First-principles data

crystal, symmetry, case, theory, result
RbNaLi2Cl6, Pmm2, at 1.5 GPa, GGA-PBEsol, calculated band-gap energy 0.00 eV
In4SeS3, P3m1, -, r²SCAN, hole effective mass mh* harmonically averaged over directions 0.290 m_0